DFT results

| formula | space group | case | theory | remark | result |
|---|---|---|---|---|---|
| hexagonal BaSb | P-62m, no. 189 | - | DFT-PBEsol | - | ΔH_f -1.00 eV atom⁻¹ |
| CdHgZn2S4 | I-4 | on the lattice of CdHgZn2Se4 | r2SCAN0 | - | theoretical lowest direct bandgap 2.496 eV |
| tetragonal Zr2NbPd | P4/mmm, no. 123 | - | DFT-PBEsol | without LO-TO splitting | highest Γ-point phonon frequency 206 cm^-1 |
| orthorhombic Pd5Mg | Cmmm, no. 65 | - | PET-OMat-S (machine-learned potential) | - | cell volume per atom 15.5 Å3/atom |
| rhombohedral Ge4SSeTe2 | R3m, no. 160 | - | HISS | - | theoretical energy gap 0.56 eV |
| trigonal YBiO2S | P3m1, no. 156 | - | DFT-HSE06 | - | theoretical energy gap 3.34 eV |
| AgCu2Pt | P-6m2 | - | PET-OMAD-S (machine-learned potential) | - | ΔH_f -0.01 eV atom⁻¹ |
| orthorhombic Hf4N | Cmmm, no. 65 | - | DFT-HSE06 | - | lowest optical-branch frequency at the BZ center (negative for an imaginary mode) 33.10 cm^-1 |